[r2SCAN+rVV10] uncovered (100) face of Si0.5Ge0.5, reconstructed into asymmetric dimers with primitive (2×2) periodicity, surface Si atom (bonded to Si and 2 Ge, and to Cl and Ti of the adsorbate; 0.7 Å below the adsorbate-free surface's top heavy atom) beside reacted TiCl4 (split into Cl3Ti (on Ge and Si) and Cl (on Si)), adsorbate coverage of 0.82 per nm² (remark: one random arrangement of the alloy; other products may be lower): bonded Si–Si distance = 2.31 angstrom, shortest Si-Ge bond distance = 2.41 angstrom, maximum bond distance r_max(Si–Ge) = 2.52 angstrom, bond length between surface Si and adsorbate Cl = 2.22 angstrom, bond length between surface Si and adsorbate Ti = 2.95 angstrom